Computed values

When O-site vacancy in amorphous quaternary In–Sn–Zn–O, In:Sn:Zn = 3:1:2 is calculated with HSE (remark: a learned potential made the glass; not checked against measurements; the RPA puts such levels lower in energy; some of its traps are shallow in r2SCAN, and may ionise in a larger cell; leaves out sites that trap nothing; at some sites another trap is over 1 eV lower), the standard deviation over sites of the transition level (+2/0) is 0.25 eV, the standard deviation over sites of the transition level (+2/0, after any downhill hop at each charge) is 0.28 eV and the standard deviation over sites of the transition level (+2/0, with both charges kept at one site) is 0.24 eV.

When H_O (one H on an O site) in amorphous In-Sn-Zn oxide with In:Sn:Zn = 1:1:1 is calculated with DD-PBE0 (remark: a learned potential made the glass; not checked against measurements; some of its traps are shallow in r2SCAN, and may ionise in a larger cell; at some sites another trap is over 1 eV lower), the standard deviation over sites of the transition level (+1/-1) is 0.41 eV and the standard deviation over sites of the transition level (+1/-1, after any downhill hop at each charge) is 0.30 eV.

We ran HISS on V_O in a-In-Hf-O (In:Hf = 5:1) (remark: a learned potential made the glass; not checked against measurements; leaves out sites that trap nothing; some of its traps are shallow in r2SCAN, and may ionise in a larger cell) and found that its standard deviation over sites of the transition level (+2/0) is 0.39 eV, its standard deviation over sites of the transition level (+2/0, after any downhill hop at each charge) is 0.38 eV and its standard deviation over sites of the transition level (+2/0, with both charges kept at one site) is 0.44 eV.

When H_O (one H on an O site) in amorphous In-Ga-Sn oxide with In:Ga:Sn = 4:1:1 is calculated with HSE06 (relaxed in HSE06) (remark: a learned potential made the glass; not checked against measurements; the RPA puts such levels lower in energy; some of its traps are shallow in r2SCAN, and may ionise in a larger cell; leaves out sites that trap nothing; at some sites another trap is over 1 eV lower), the standard deviation over sites of the transition level (+1/-1) is 0.27 eV and the standard deviation over sites of the transition level (+1/-1, after any downhill hop at each charge) is 0.41 eV.